Simulation summary

r2SCAN meta-GGA run on Al3Co [P4/mmm], ε_biax = +2.4% in the (001) plane, all other strains zero (remark: without LO-TO splitting) finished: highest optical phonon frequency at Γ = 307 cm^-1
MACE-MPA-0 (machine-learned potential) run on La2MnS6Ti [Fm-3m] (remark: without LO-TO splitting) finished: highest optical phonon frequency at Γ = 365 cm^-1